Computed values

Calculations on a neutral Cu vacancy (Vac(Cu)) in V3PdCu intermetallic (No. 107) (relative to the pure elements, supercell of 25 atoms) with r2SCAN+SOC (remark: doubtful: it includes the strain energy of another functional's geometry) yield a defect formation enthalpy ΔHf of 1.24 eV.
With vdW-DF2, we obtain for the CeCuOS(100) surface (No. 129) (thickness t = 3.8 Å) an ionisation energy of 3.89 eV.
With HISS, we obtain for the ordered Hf0.2Zr0.8C(110) surface (No. 139) (thickness t = 4.7 Å) a WF of 3.19 eV.
With HSE06 hybrid DFT, we obtain for the Pb4SSe2Te(11-20) surface (No. 160) (thickness t = 6.5 Å) a calculated band gap of 1.12 eV.
Calculations on a free-standing 2D crystal of RhClI2 (No. 12) (number of layers: 2) with HSE06+D3 yield an ionisation energy of 6.46 eV.
With r2SCAN meta-GGA, we obtain for the (110) face of CaLa3Pt2 intermetallic (No. 26) (thickness t = 4.3 Å) a surface energy γ of 0.70 J/m².
With HSE06 hybrid DFT, we obtain for the (11-20) surface of Cs4ZnAs2 (R-3m) (6.2 Å film) a surface energy γ of 0.15 J/m².
Calculations on Zr substituting for Ta in TiTaGe (I4/mmm) (1 in 10) with r2SCAN-L (remark: doubtful: it includes the strain energy of another functional's geometry) yield a ΔE_sub of 0.23 eV.
With DFT (PBEsol), we obtain for In3Al2As4Sb (Imm2) a Voigt–Reuss–Hill shear modulus of 29.00 GPa, a modulus of elasticity (Hill average) of 74.62 GPa, a VRH Poisson's ratio of 0.286, an empirically estimated Vickers hardness of 4.379 GPa and an aggregate compressional wave velocity VP of 4.392 km s⁻¹.
With DFT (PBEsol), we obtain for the (11-20) face of barium palladium phosphide (BaPdP) (No. 187) (thickness t = 6.2 Å) a surface energy γ of 0.94 J/m².
Calculations on the (100) face of Hf2Ni2Sn intermetallic (No. 136) (thickness t = 7.0 Å) with HSE06 hybrid DFT (remark: doubtful: it includes the strain energy of another functional's geometry) yield a surface energy γ of 2.02 J/m².
Calculations on a neutral Hf vacancy (VHf) (site 1 of 3) in Hf3Ti2Se9Te (No. 156) (simulation box of 45 atoms) with mBEEF yield an electronic DOS in a window of about ±0.4 eV centered on the Fermi energy of 0.342 states/eV per atom.
Calculations on the (110) face of potassium gold chloride (K5AuCl4) (No. 12) (thickness t = 12.6 Å) with HSE06 hybrid DFT yield a calculated band gap of 3.96 eV.
With HSE12s, we obtain for Fe substituting for Cu (site 1 of 4) in Mg3ZrCu8 (P3m1) (1 in 24) an electronic DOS in a window of about ±0.4 eV centered on the Fermi energy of 0.361 states/eV per atom, a spin polarization near EF of -0.37 %, a total spin magnetic moment of the cell of 2.698 μB and a largest on-site spin moment of 3.164 μB.
Calculations on Y3Pd2Al intermetallic (No. 123) with AM05 yield a calculated band gap of 0.00 eV.
With HISS, we obtain for iridium bismuth oxide (Ir2BiO6) (No. 162) (remark: not the ground state) a volume per atom of 12.7 Å³/atom.
With DFT (PBEsol), we obtain for the (100) face of lead hafnium ruthenium oxide (Pb2HfRuO6) (No. 87) (thickness t = 11.3 Å) a magnetization M of 0.20 μB/atom.
Calculations on a neutral vanadium-on-Si antisite defect in vanadium gold silicide (V6AuSi) (No. 200) (simulation box of 32 atoms) with r2SCAN meta-GGA yield an electronic DOS in a window of about ±0.4 eV centered on the Fermi energy of 1.048 states/eV per atom, a spin polarization near EF of -0.23 %, a total spin magnetic moment of the cell of 9.412 μB and a largest on-site spin moment of 0.616 μB.
With HISS+SOC, we obtain for the (001) face of rhodium boride (Rh2B) (No. 58) (thickness t = 6.3 Å) a calculated band gap of 0.00 eV.
With DFT (PBEsol), we obtain for the (110) face of Fe5Pt4Pd intermetallic (No. 10) (thickness t = 6.9 Å) a surface energy γ of 2.49 J/m².
With PET-OMat-S (machine-learned potential), we obtain for the (0001) face of Ba3Sr3Ca intermetallic (No. 176) (thickness t = 6.9 Å) a surface energy γ of 0.23 J/m².
Calculations on Zr at the Lu position (ZrLu) (site 2 of 3) in yttrium lutetium oxide (YLuO3) (No. 8) (1 in every 6 substituted) with HSE06 hybrid DFT yield a calculated largest Eg near the Fermi energy of 4.268 eV, a calculated energy gap between occupied and unoccupied states of 1.218 eV, a total spin magnetic moment of the cell of 1 μB and a largest on-site spin moment of 0.408 μB.
With TM, we obtain for the (001) face of yttrium zirconium nitride (YZr2N3) (No. 139) (thickness t = 13.9 Å) (remark: doubtful: it includes the strain energy of another functional's geometry) a surface energy γ of 1.84 J/m².
With r2SCAN meta-GGA, we obtain for a neutral V-on-Ta antisite (next to 1 Hf, 3 Ta and 12 V) in HfTa3V8 (P3m1) (36-atom cell) a mean outward NN displacement Δr around the defect of -0.020 Å and a maximum host-atom displacement of 0.026 Å.
Calculations on the (100) face of aluminum antimonide (AlSb) (No. 136) (thickness t = 15.0 Å) with PBEsol+D3(BJ) yield an electron affinity of 4.59 eV. When AlSb (F-43m) is measured, the electron affinity is 3.64 eV.
Calculations on the ordered In0.6Ga0.4P(100) surface (No. 119) (thickness t = 8.0 Å) with DFT (PBEsol) yield a surface energy γ of 0.71 J/m².
Calculations on K4Ba4Hg4Bi3Sb (No. 215) with r2SCAN+D3(BJ) (remark: doubtful: the k-points may have missed a band edge, or a crossing of bands) yield a calculated band gap of 1.00 eV.
With HSE06 hybrid DFT, we obtain for a (001) thin film of gallium dibromide (GaBr2) (with a thickness of about 10 Å) an ionisation energy of 7.27 eV.
Calculations on ScCr2Ga4 intermetallic (No. 139) with r2SCAN+rVV10 yield a magnetization M of 0.20 μB/atom.
Calculations on a neutral Au vacancy (VAu) (site 2 of 5) in Au12AgZn3 intermetallic (No. 123) (relative to the pure elements, supercell of 32 atoms) with DFT-LDA (remark: doubtful: it includes the strain energy of another functional's geometry) yield a defect formation enthalpy ΔHf of 1.64 eV.
With DFT (PBEsol), we obtain for the (10-10) surface of ScZn2 (P63/mmc) (9.0 Å film) a WF of 3.50 eV.
With HISS+SOC, we obtain for the (100) face of cesium lithium copper bromide (CsLiCu2Br4) (No. 23) (thickness t = 9.8 Å) an electron affinity of 2.49 eV.